Simulation summary

## a-In–Ga–Zn–O with cation ratio In:Ga:Zn = 3:1:2, O atom (bonded to 3 In and 1 Zn; 3.03 Å from the defect) at an O vacancy holding one H (charge +1; as H on metal; the missing O was bonded to 2 In and 1 Ga; nearest metals In at 2.0 Å, In at 2.4 Å, Ga at 2.4 Å, Ga at 3.2 Å and Zn at 3.5 Å)
HSE06 on r2SCAN geometries results
remark: such values missed their lab check; a learned potential made the glass
quadrupole coupling C_Q of ¹⁷O: -2.88 MHz

## amorphous In-Ga-Zn oxide (In:Ga:Zn = 10:1:1), O atom (bonded to 4 In; 3.02 Å from the defect) at interstitial H (charge -1; as a hydroxyl; nearest metals In at 2.4 Å, In at 2.5 Å, In at 2.5 Å, In at 2.6 Å and In at 3.1 Å)
LAK on r2SCAN geometries results
remark: such values missed their lab check; a learned potential made the glass; it may ionize in a larger cell; metals trap two of the electrons, and in HSE06 such forms are almost never as stable as charge +1; includes a lasting rearrangement of the glass
quadrupole coupling C_Q of ¹⁷O: -1.50 MHz

## amorphous InGaZnO4 (cooled at 3 K/ps), O atom (bonded to 2 In, 1 Ga and 1 Zn at 1.86 to 2.42 Å), defect-free, quenched sample 3
LAK on r2SCAN geometries results
remark: such values missed their lab check; a learned potential made the glass
quadrupole coupling C_Q of ¹⁷O: 4.79 MHz

## a-In–Ga–Zn–O with cation ratio In:Ga:Zn = 4:1:1, O atom (bonded to 2 Ga and 1 Zn; 3.52 Å from the defect) at interstitial H (charge +1; as a hydroxyl; nearest metals In at 2.7 Å, In at 2.8 Å, In at 2.9 Å, In at 3.0 Å and In at 3.1 Å)
HSE06 on r2SCAN geometries results
remark: such values missed their lab check; a learned potential made the glass; includes a lasting rearrangement of the glass
quadrupole coupling C_Q of ¹⁷O: 5.61 MHz

## a-In–Ga–Zn–O with cation ratio In:Ga:Zn = 2:1:1, O atom (bonded to 3 In and 1 Zn at 1.97 to 2.26 Å), quenched structure 2, no defects
r²SCAN results
remark: such values missed their lab check; a learned potential made the glass
quadrupole coupling C_Q of ¹⁷O: -1.32 MHz
field-gradient asymmetry η: 0.10

## amorphous In-Ga-Zn oxide (In:Ga:Zn = 5:1:6), O atom (bonded to 4 In; 3.18 Å from the defect) at an O vacancy (charge +2; the missing O was bonded to 2 In and 2 Zn; nearest metals In at 2.5 Å, Zn at 2.6 Å, Zn at 2.6 Å, Zn at 2.6 Å and In at 2.7 Å)
r²SCAN results
remark: such values missed their lab check; a learned potential made the glass
quadrupole coupling C_Q of ¹⁷O: 3.72 MHz
field-gradient asymmetry η: 0.58

## a-In–Ga–Zn–O with cation ratio In:Ga:Zn = 4:2:3, O atom (bonded to 1 In, 2 Ga and 1 Zn; 3.48 Å from the defect) at an O vacancy (charge 0; the missing O was bonded to 3 In; nearest metals In at 1.6 Å, In at 2.0 Å, In at 2.2 Å, Ga at 3.0 Å and Zn at 3.2 Å)
HSE06 on r2SCAN geometries results
remark: such values missed their lab check; a learned potential made the glass
quadrupole coupling C_Q of ¹⁷O: -1.60 MHz

## a-In–Ga–Zn–O with cation ratio In:Ga:Zn = 1:2:1, O atom (bonded to 1 In, 2 Ga and 1 Zn; to 1 In and 2 Ga without the defect; 3.80 Å from the defect) at an O vacancy holding two H (charge +2; as one H on metal and a hydroxyl; the missing O was bonded to 1 In, 2 Ga and 1 Zn; nearest metals Zn at 1.8 Å, In at 2.0 Å, Ga at 2.4 Å, Ga at 2.8 Å and Ga at 3.2 Å)
LAK on r2SCAN geometries results
remark: such values missed their lab check; a learned potential made the glass; includes a lasting rearrangement of the glass
quadrupole coupling C_Q of ¹⁷O: 4.02 MHz